First-principles data

- monoclinic NaCrBr3 (P21/c, no. 14): r2SCAN+rVV10 largest atomic moment 3.61 μB, magnetisation 0.37 T, lead of parallel spins over the best other order 6.4 meV per magnetic atom
- NaClF2 (C2/m): r2SCAN net magnetic moment 0.00 μB per atom
- Te7Br2 (C2/m): rev-vdW-DF2 net magnetic moment 0.00 μB per atom
- Cu3Fe2AlO6 (C2/m): r2SCAN density 5.43 g/cm³, energy above competing phases 26 meV/atom, cohesive energy 5.04 eV/atom
- rhombohedral HoOF: r2SCAN+rVV10 volume 12.6 Å³ per atom
- cubic Sc3Ni3Al4 (Im-3m, no. 229): r2SCAN formation energy -0.46 eV per atom
- monoclinic Li2CuCl4 (C2/m, no. 12): r2SCAN+rVV10 net magnetic moment 0.00 μB per atom
- orthorhombic Bi2GeO5 (Cmc21, no. 36): PBE density 7.77 g/cm³, energy above competing phases 10 meV/atom, cohesive energy 4.45 eV/atom
- Li5BiS4 (R-3m): r2SCAN calculated least direct gap 1.96 eV
- LaPO (P21/m): r2SCAN shear modulus 34 GPa, Young's modulus 89 GPa
- trigonal CaAgI3 (P-3m1, no. 164): HSE06 calculated least direct gap 3.24 eV
- CsAu2N (Fd-3m): HSE06 calculated band gap 2.17 eV